r2SCAN predicts that a silicon atom occupying a beryllium lattice site in β-BeO (sublattice concentration 1/16) has a median energy of optical excitations of 13.48 eV.
PBEsol+DMFT gives thortveitite-type Co2P2O7 a maximum PM-phase persistent d-shell moment of 2.908 μ_B and an instantaneous d-shell moment (maximum over sites) of 2.924 μ_B.
TM predicts that Pt2In3 in P-3m1 has a N(E) within ~0.4 eV of EF of 0.253 states/eV per atom.
r2SCAN predicts that cubic Ti5Cu3 in No. 229 has an average volume per atom of 14.8 Å³ per atom.
GLLB-SC predicts that monoclinic HfZrH4S4 in No. 12 (remark: doubtful) has a mh* (harmonic average over directions) of 0.468 m₀.
PBEsol predicts that monoclinic YScN2 in No. 12 (remark: without LO-TO splitting) has a maximum zone-center phonon frequency (no LO-TO splitting) of 606 1/cm.
r2SCAN gives 2H-NbS2 (remark: doubtful: a missing or small moment may come from starting with too little spin, or none) a N(E) within ~0.4 eV of EF of 0.694 states/eV per atom.
PET-MAD-S 1.6 (machine-learned potential) predicts that rhombohedral Mo3PtS4Te4 in No. 160 has an enthalpy of formation of -0.58 eV/atom.